First-principles data

Crystal, System, Method, net Bader charge of the iridium atom in the ground state [e], "Bader charge on Ir in the core-hole state, including the charge of the hole [e]"
clean (111) surface of iridium, "surface Ir atom (bonded to 9 Ir, and to C of the adsorbate; 0.2 Å above the adsorbate-free surface's top heavy atom) beside intact adsorbed CO, coverage = 0.98/nm2", r²SCAN on r²SCAN+rVV10 geometries, 0.09, -0.08